Calculated properties

- intermetallic FePd$_{6}$Au (P4/mmm, #123), +1% (110) biaxial strain: GGA-PBEsol density of states N(E) averaged over approximately E$_{F}$ ± 0.2 eV 1.013 states/eV per atom, spin polarization P close to the Fermi level -27.60 %, largest on-site spin moment 3.368 μB
- B11 TiAg, (001) in-plane biaxial strain of +1.5%, no out-of-plane cell relaxation: GGA-PBE density of states N(E) averaged over approximately E$_{F}$ ± 0.2 eV 0.473 states/eV per atom, elastic strain energy 4.769 meV atom⁻¹, ⟨σ$_{∥}$⟩ (tension positive) 3.216 GPa
- titanium molybdenum vanadium silicide (Ti$_{2}$MoVSi$_{4}$) (Pmmm, #47): LDA density of states N(E) averaged over approximately E$_{F}$ ± 0.2 eV 0.614 states/eV per atom
- iron silicide (FeSi) (P6/mmm, #191): GGA-PBE density of states N(E) averaged over approximately E$_{F}$ ± 0.2 eV 0.715 states/eV per atom, spin polarization P close to the Fermi level -62.07 %, largest on-site spin moment 1.206 μB
- HfW$_{2}$Ge$_{3}$Si$_{3}$ (I4mm, #107): r²SCAN density of states N(E) averaged over approximately E$_{F}$ ± 0.2 eV 0.218 states/eV per atom
- niobium titanium oxide (NbTiO$_{4}$) (I$\bar{4}$m2, #119), keeping the NbWO$_{4}$ lattice: BLYP density of states N(E) averaged over approximately E$_{F}$ ± 0.2 eV 0.562 states/eV per atom
- face-centered cubic Hf: PW91 density of states N(E) averaged over approximately E$_{F}$ ± 0.2 eV 1.424 states/eV per atom, mean carrier speed at the Fermi energy 4.789 10⁵ m/s
- calcium palladium phosphide (CaPd$_{2}$P$_{2}$) (I4/mmm, #139), +1% (001) biaxial strain: GGA-PBE density of states N(E) averaged over approximately E$_{F}$ ± 0.2 eV 0.352 states/eV per atom